Simulation summary

PtSi on Si(001), with segregated Li
functional: r²SCAN
interfacial energy σ: 0.49 J/m^2

AuGa2/indium phosphide (110) interface
functional: r²SCAN
interfacial energy σ: 0.64 J/m^2

nickel monosilicide/gallium nitride (000-1) interface
functional: r²SCAN
interfacial energy σ: 1.75 J/m^2

NbGa3 on GaN(10-10)
functional: r²SCAN
interfacial energy σ: 1.74 J/m^2

CrB on c-BN(001)
functional: r²SCAN
interfacial energy σ: 5.20 J/m^2

WB2 on 6H-SiC(0001)
functional: r²SCAN
interfacial energy σ: 1.28 J/m^2

Ba on O-terminated diamond(001)
functional: r²SCAN
interfacial energy σ: -4.13 J/m^2

Hf3Rh5/diamond (111) interface
functional: r²SCAN
interfacial energy σ: 3.75 J/m^2

zirconium/indium arsenide (001) interface
functional: r²SCAN
interfacial energy σ: -1.51 J/m^2

titanium monosilicide/indium phosphide (001) interface
functional: r²SCAN
interfacial energy σ: 0.55 J/m^2

TiPt8/AlGaAs2 (001) interface
functional: r²SCAN
interfacial energy σ: -0.28 J/m^2

ScGa on AlN(0001)
functional: r²SCAN
interfacial energy σ: 1.50 J/m^2

HfRh3/6H-SiC (0001) interface
functional: r²SCAN
interfacial energy σ: 0.84 J/m^2

Yb3Si5/O-terminated diamond (111) interface
functional: r²SCAN
interfacial energy σ: -4.52 J/m^2

Zr5Si3 on Si(110)
functional: r²SCAN
interfacial energy σ: 0.93 J/m^2

pentatitanium trisilicide/silicon (110) interface, with Bi segregated at the interface
functional: r²SCAN
interfacial energy σ: 0.98 J/m^2

titanium carbide/AlGaN2 (10-10) interface
functional: r²SCAN
interfacial energy σ: 0.62 J/m^2

VPt3/silicon (001) interface
functional: r²SCAN
interfacial energy σ: -1.16 J/m^2

CaSn3 on AlGaAs2(110)
functional: r²SCAN
interfacial energy σ: 0.40 J/m^2

palladium hydride/gallium nitride (000-1) interface
functional: r²SCAN
interfacial energy σ: 0.44 J/m^2

diyttrium carbide/diamond (110) interface
functional: r²SCAN
interfacial energy σ: 3.77 J/m^2

zirconium diboride/diamond (110) interface
functional: r²SCAN
interfacial energy σ: 4.95 J/m^2

yttrium monosulfide/6H-SiC (0001) interface
functional: r²SCAN
interfacial energy σ: 1.59 J/m^2

molybdenum disilicide/silicon (111) interface, with Sb segregated at the interface
functional: r²SCAN
interfacial energy σ: 1.73 J/m^2